First-principles data

## SrSi2 (space group P-3m1), Sb substituting for Si, 1 in 18
PBEsol results
DOS within ~0.4 eV of E_F: 0.263 states/eV per atom

## Mo2W2Se7Te (space group P3m1), neutral Mo vacancy defect (Vac_Mo) (next to 6 Se), 36-atom cell, from the pure elements
MACE-MPA-0+D3(BJ) (machine-learned potential) results
E_form: 3.8 eV

## Al5GaAs6 (space group Pmm2), neutral As vacancy defect (Vac_As) (site 1 of 4), 24-atom cell
PBEsol results
remark: doubtful: the moment doesn't fit the electron count, so bands are partly filled on this k-mesh
net magnetic moment of the simulation cell (spin only): 0.735 μB
highest spin magnetic moment among all atomic sites: 0.054 μB

## CuSe2 (space group Pa-3), (001) surface, 9.1 Å film
r²SCAN results
DOS within ~0.2 eV of E_F: 0.656 states/eV per atom

## ferrous selenide (space group P4/nmm), under -1.5% of biaxial strain in the (001) plane
rev-vdW-DF2 results
remark: doubtful
DOS within ~0.4 eV of E_F: 0.844 states/eV per atom

## Al2NiCo (space group P4/mmm), Au replacing Ni (Au_Ni), 12.5% Au
PBE results
DOS within ~0.4 eV of E_F: 0.462 states/eV per atom
spin polarization around the Fermi energy: 7.67 %
net magnetic moment of the simulation cell (spin only): 4.971 μB
highest spin magnetic moment among all atomic sites: 0.636 μB

## SbTaSe4 (space group Cm), 2D sheet, 1 layer
PBE+D3(BJ) results
⟨d_NN⟩: 2.628 Å
thickness t measured between outermost atomic centres: 3.416 Å
a-axis length: 3.527 Å
cell parameter along the b axis: 6.655 Å

## InAlAsSb (space group R3m), (11-20) surface, 8.6 Å film
PBEsol results
⟨d_NN⟩: 2.570 Å
separation of the film's two opposite outermost atomic planes: 7.687 Å
minimum distance between any two atoms: 2.462 Å